crystal; space group; case; functional; result; expt.
As2 Mg2 O7; C2/c, No. 15; -; r²SCAN; "shear modulus G 53 GPa; E-modulus 137 GPa"; -
L21 Ni2ZnGe; -; NM calculation; r²SCAN; cell volume per atom 11.8 Å3/atom; -
Ir1 Sb2; P2_1/c, No. 14; -; r2SCAN+rVV10; "density 10.90 g/cc; E_hull (compound itself excluded from the hull) -87 meV/atom; E_coh 4.83 eV atom⁻¹"; density 10.98 g/cm³ (300 K)
MgVO2; Fd-3m; -; HSE06; "maximum on-site magnetic moment 2.18 Bohr magnetons; saturation magnetic polarisation J_s 0.00 T; energy by which FM order is favored over the best competing order -254 meV per magnetic atom"; -
ordered Mg3As0.5P1.5; Ia-3, No. 206; -; r2SCAN+rVV10; bulk modulus B 61 GPa; -
(110) In1 O6 Te1 Tl1 surface; P-42_1m, No. 113; -; r2SCAN+rVV10; E_vac − E_F 7.58 eV; -
(101) B3 Mo1 Ta1 surface; Cmcm, No. 63; -; r²SCAN; surface energy σ 2.38 J/m²; -
zincblende CdSe; F-43m, No. 216; -; an optimally tuned hybrid (PBE-based); "optimally tuned short-range exact-exchange fraction 31.9 %; spread Ω of the Wannier function used in the optimal tuning 2.90 Å²"; -
Na7Ga9S16; P1; -; HSE06; "theoretical direct gap E_g^dir 3.63 eV; theoretical E_g (with SOC) 3.02 eV"; -
(101) La1 Mn1 O6 Ti2 surface; P4_2/nmc, No. 137; -; r²SCAN; surface energy σ 1.31 J/m²; -
Y5Ge4Se14; C2/m; -; r²SCAN; formation energy from the elements -1.25 eV atom⁻¹; -
C1 Ta2 Te2; R-3m, No. 166; -; rev-vdW-DF2; cell volume per atom 19.4 Å3/atom; -